First-principles data

| Compound | Symmetry | System | Functional | Remark | Result |
|---|---|---|---|---|---|
| O4 Ta1 Ti1 | I41md, No. 109 | at a temperature of 600 K | r²SCAN+U | - | κ_L ∥ a (within one 100 nm grain) 3.7 W/(m·K); κ_L ∥ b (within one 100 nm grain) 3.7 W/(m·K); lattice contribution to the thermal conductivity along c within one grain of size 100 nm 3.4 W/(m·K) |
| Pt3 S8 Ta2 | Pbam, No. 55 | - | DFT-r2SCAN | - | ε_∞ 10.3; vibrational part of the static dielectric constant 2.22; refractive index 3.21; optical birefringence 0.455; normal-incidence reflectance below the band gap 0.275; electronic polarizability 48.5 Å³ per formula unit |
| chalcopyrite LiInSe2 | I-42d | electrons | HSE06+SOC | - | thermoelectric power at 900 K and a carrier density of 1e+18 cm⁻³ -462 μV/K; thermoelectric power at 900 K and a carrier density of 1e+19 cm⁻³ -269 μV/K; thermoelectric power at 900 K and a carrier density of 1e+20 cm⁻³ -108 μV/K |
| Ga1 O4 V1 | Cmcm, No. 63 | - | DFT-r2SCAN | without LO-TO splitting | highest-frequency Γ mode without LO–TO splitting 963 1/cm |
| Br1 Dy1 S1 | Pmmn, No. 59 | at a temperature of 300 K | r²SCAN+rVV10 | - | median v_g of heat-carrying phonons along the κ_max direction 1.4 km/s; τ_median of heat carriers along the axis of largest κ 12 ps |
| Bi1 Co1 O5 Sn1 | C2/c, No. 15 | - | r²SCAN+U and HSE06 | has imaginary modes | ε_∞ 5.26; refractive index 2.29; optical birefringence 0.205; normal-incidence reflectance below the band gap 0.154; electronic polarizability 15.0 Å³ per formula unit; maximum polar LO phonon wavenumber 736 1/cm |
| S8 Sn2 Zr3 | C2/m, No. 12 | hole transport | HSE06+SOC | - | thermoelectric power at 600 K and a carrier density of 1e+18 cm⁻³ 591 μV/K; thermoelectric power at 600 K and a carrier density of 1e+19 cm⁻³ 394 μV/K; thermoelectric power at 600 K and a carrier density of 1e+20 cm⁻³ 206 μV/K; thermoelectric power at 600 K and a carrier density of 1e+21 cm⁻³ 76 μV/K |
| Ba1 F6 V1 | P-1, No. 2 | - | r²SCAN+U | - | magnetization M 0.12 μ_B/atom |
| YGe2 | Cmmm | - | DFT-r2SCAN | - | slope of ω(P) for the highest-energy phonon 4.7 cm-1/GPa; Grueneisen coefficient of the highest-lying vibrational mode 1.47; minimum mode Grüneisen parameter for frequencies at or above 50 cm-1 0.7; modulus of volume elasticity 76 GPa |
| Hg2 S3 Zn1 | Cmc21, No. 36 | electrons as charge carriers | HSE06+SOC | - | thermoelectric power at 600 K and a carrier density of 1e+18 cm⁻³ -317 μV/K; thermoelectric power at 600 K and a carrier density of 1e+19 cm⁻³ -141 μV/K; thermoelectric power at 600 K and a carrier density of 1e+20 cm⁻³ -44 μV/K |
| Ag5(PO4)F2 | Amm2 | holes | HSE06+SOC | - | thermoelectric power at 300 K and a carrier density of 1e+18 cm⁻³ 669 μV/K; thermoelectric power at 300 K and a carrier density of 1e+19 cm⁻³ 471 μV/K; thermoelectric power at 300 K and a carrier density of 1e+20 cm⁻³ 273 μV/K; thermoelectric power at 300 K and a carrier density of 1e+21 cm⁻³ 87 μV/K |
| Ba1 Cu1 O7 Te2 | Ama2, No. 40 | at a temperature of 600 K | DFT-r2SCAN | - | phonon frequency at which cumulative κ_lat reaches 50% of the total 54 1/cm; phonon frequency at which cumulative κ_lat reaches 90% of the total 254 1/cm |
| Ge1 Mn1 O6 Te1 | P-31c, No. 163 | - | r²SCAN+U | - | root mean square atomic displacement (Mn, ∥ c, 298 K) 0.077 angstrom; √⟨u_⊥c²⟩ of Mn at 298 K 0.083 angstrom; root mean square atomic displacement (Ge, ∥ c, 298 K) 0.072 angstrom; √⟨u_⊥c²⟩ of Ge at 298 K 0.056 angstrom; root mean square atomic displacement (Te, ∥ c, 298 K) 0.066 angstrom; √⟨u_⊥c²⟩ of Te at 298 K 0.052 angstrom |
| Ge1 Na1 O4 Y1 | Pnma, No. 62 | - | DFT-r2SCAN | - | average on-site force constant of Na 61 N/m; average on-site force constant of Y 238 N/m; average on-site force constant of Ge 592 N/m; average on-site force constant of O 227 N/m |
| Rb3Sr2UO6 | C2/m | - | r²SCAN+U | - | root-mean-square displacement of Rb along one axis at 298 K 0.122 angstrom; root-mean-square displacement of Sr along one axis at 298 K 0.084 angstrom; root-mean-square displacement of U along one axis at 298 K 0.067 angstrom; root-mean-square displacement of O along one axis at 298 K 0.093 angstrom |
| O9 P2 Sr2 V1 | Cc, No. 9 | - | r²SCAN+U | - | spontaneous polarization 17.0 μC/cm²; upper bound on the polarization switching barrier 5.8 meV per atom |